- Ca₂Sn₃ (Cmce): r2SCAN meta-GGA volume-specific absorption cross-section σ_abs/V of a small sphere in H₂O (400–700 nm) 13 μm²/μm³, volume-specific absorption cross-section σ_abs/V of a small sphere in H₂O (700–1350 nm) 4.0 μm²/μm³
- Ru₂ZnZr (P4/mmm): r2SCAN meta-GGA reflectance dip wavelength 590 nm, reflectance at the dip minimum 34 %
- BaSiAs2 (C2/c): r2SCAN+rVV10 energy separation between the two highest valence bands 0.00 eV
- C8H4O4Zn (P21/c): r2SCAN+rVV10 shifted to the HSE06 gap direct absorption edge (α = 1 μm⁻¹) 4.76 eV, computed absorption edge offset above Eg 0.00 eV, direct absorption edge (α = 10 μm⁻¹) 4.98 eV, 589 nm absorption coefficient due to k-conserving transitions 0.00 per μm, ideal solar cell efficiency η (thickness L = 0.5 μm, direct absorption) 0.0 %
- C₃H₆ClNO (P2₁/c): HSE06 hybrid DFT computed minimum direct band gap 6.54 eV, computed Eg (with SOC) 6.49 eV
- SrCa2SnN (P4/mmm): r2SCAN+rVV10 reflectance dip wavelength 620 nm, reflectance at the dip minimum 13 %
- H₉PSi₃ (P2₁/c): r2SCAN+rVV10 average Si Bader charge 2.61 e, average P Bader charge -1.74 e, average H Bader charge -0.68 e
- Al₄Co₃Ni (P4/mmm): r2SCAN meta-GGA imaginary part of the dielectric constant due to interband transitions at 0.5 eV 59, imaginary part of the dielectric constant due to interband transitions at 0.75 eV 27, imaginary part of the dielectric constant due to interband transitions at 1 eV 20, imaginary part of the dielectric constant due to interband transitions at 1.25 eV 17, imaginary part of the dielectric constant due to interband transitions at 1.5 eV 14, imaginary part of the dielectric constant due to interband transitions at 2 eV 13